{"compound": "Al8W5Mo", "space_group": "Cmmm, orthorhombic", "method": "PET-MAD-S 1.6 (machine-learned potential)", "bulk modulus B [GPa]": 162}
{"compound": "GaTi3Zr3Sb2", "space_group": "P-62m, hexagonal", "method": "hybrid DFT (HSE06)", "bulk modulus B [GPa]": 127}
{"compound": "TaPt4", "space_group": "I4/m", "method": "PET-MAD-S 1.6 (machine-learned potential)", "bulk modulus B [GPa]": 211}
{"compound": "PtRh4Ti5", "space_group": "P4/mmm, tetragonal", "method": "DFT-PBEsol", "bulk modulus B [GPa]": 208}